hcp elemental ruthenium, (10-10) surface plane by r²SCAN => surface energy 3.19 J/m²
trigonal NiCuZn$_{3}$Sb$_{3}$ [P3m1, #156], (10-13) surface plane, ISPIN = 1 by r²SCAN => surface energy 0.71 J/m²
CeRu2B2C [I4/mmm], (112) surface by r²SCAN => surface energy 1.59 J/m²
trigonal Ta$_{3}$GaC$_{2}$ [P-3m1, #164], (10-12) surface plane by r²SCAN => surface energy 1.63 J/m²
NaCuSe [P4/nmm], (111) surface by PBE => surface energy 0.29 J/m²
Mn3AuN [Pm-3m], (100) surface by r²SCAN => surface energy 1.51 J/m²
trigonal Ta$_{4}$GaC$_{3}$ [P3m1, #156], (10-12) surface plane by r²SCAN => surface energy 1.98 J/m²
cubic YHg [Pm-3m, #221], (211) surface plane by r²SCAN => surface energy 1.09 J/m²
orthorhombic CaCl2 [Pnnm], (110) surface by r²SCAN => surface energy 0.28 J/m²
tetragonal Zr$_{3}$Cd [P4/mmm, #123], (102) surface plane by r²SCAN => surface energy 1.56 J/m²
CsCl-type YPd, (211) surface plane by r²SCAN => surface energy 1.20 J/m²
Zr3Al [Pm-3m], (111) surface by r²SCAN => surface energy 1.81 J/m²